formula  space group  case  method  remark  surface energy [J/m2]
hexagonal WTc3C2 (10-10) surface  P-6m2  -  DFT-r2SCAN  -  3.24
tetragonal CuZnSiPSe2 (001) surface  I-42d  -  r2SCAN+rVV10  -  0.53
hexagonal Co2BeB (21-30) surface  P-6m2  -  DFT-r2SCAN  -  2.13
tetragonal Ca4ScAsS4 (110) surface  I4/mmm  -  DFT-r2SCAN  -  0.54
trigonal BaSb2O6 (0001) surface  P-31m  -  DFT-r2SCAN  -  0.84
KNO3 phase II (102) surface  -  -  r2SCAN+rVV10  -  0.25
rhombohedral Hf2Nb2Mn6GaAl (10-11) surface  R3m  -  DFT-r2SCAN  -  2.12
rhombohedral ZnGaAsPo (11-20) surface  R3m  -  DFT-r2SCAN  -  0.34
orthorhombic CeMgScN3 (010) surface  Imm2  -  DFT-r2SCAN  -  1.16
tetragonal Nb4W5Bi (100) surface  P4/m  -  DFT-r2SCAN  -  1.70
rhombohedral Na7TaO6 (2-1-16) surface  R3  -  DFT-r2SCAN  -  0.62
monoclinic SrGdMnGaO6 (001) surface  P2_1  -  r2SCAN+U  -  1.29
D03 Fe3Ga (210) surface  -  -  DFT-r2SCAN  -  2.00
monoclinic RhVTe2 (101) surface  P2_1/m  -  r2SCAN+rVV10  -  0.75
orthorhombic MnGeO4 (001) surface  Pmn2_1  -  r2SCAN+U  -  1.34
AgInS2  Pnma  (011) surface  DFT-r2SCAN  perhaps lowered by a distortion  0.40